1. C2I4O2Pt2 (C2/c): rVV10 average volume per atom 28.3 Å³/atom
2. Hf2Fe2RhPdAl2 (P-4m2): PET-OMat-S (machine-learned potential) ΔE_f -0.63 eV/atom
3. Ga3N2P (Cmc21): mBJ conduction-band effective mass 0.22 m_e
4. Cd4SSe2Te (I-4m2): PET-MAD-S 1.6 (machine-learned potential) average volume per atom 23.6 Å³/atom
5. Ca4FeNi2C5 (C2/m): DFT-r2SCAN (remark: not the ground state) magnetization M 0.18 μB/atom
6. Nb2MoWSe8 (Pm): rev-vdW-DF2 near-Fermi-level density of states (DOS, window half-width ≈ 0.4 eV) 0.427 states/eV per atom
7. NiVO4 (Imma), (001) in-plane biaxial strain of +2.4%: DFT-HSE06 magnetization M 0.17 μB/atom
8. Sc2InS (R-3m): MACE-MPA-0 (machine-learned potential) Hill shear modulus 42.50 GPa, isotropic Young's modulus in the Voigt–Reuss–Hill (VRH) scheme 107.5 GPa, stiffness matrix element C11 127.0 GPa, stiffness matrix element C12 42.13 GPa, stiffness matrix element C13 52.76 GPa, stiffness matrix element C33 137.8 GPa
9. GaAl2P3 (Cc), under uniaxial strain of -1% in the [100] direction: DFT-PBEsol conduction-band effective mass 0.33 m_e
10. ordered Sr0.5Ca0.5ZrO3 (P4/mmm): DFT-r2SCAN conduction-band effective mass 0.52 m_e
11. Ti3Fe4Ga (P4/mmm), biaxially strained by +4.5% in the (001) plane, cell otherwise fixed: PET-OMat-S (machine-learned potential) strain-induced change in total energy 58.80 meV/atom, average in-plane normal stress (+ tensile, − compressive) 15.14 GPa
12. CsKLaBiS4 (P2/m), in the CsKLaBiSe4 lattice: DFT-HSE06 (remark: doubtful) harmonic average of the effective mass of holes over crystal directions 0.858 m_e
13. Nb4Ga2BC (P-3m1): DFT-PBEsol average volume per atom 14.5 Å³/atom
14. PbMgSeTe (P4mm): DFT-PBEsol average volume per atom 27.7 Å³/atom
15. HCl (Pnma), under 3 GPa: TASK conduction-band effective mass 0.67 m_e
16. Ag2ZnGeSSe3 (Cm): CAM-B3LYP theoretical band gap 3.48 eV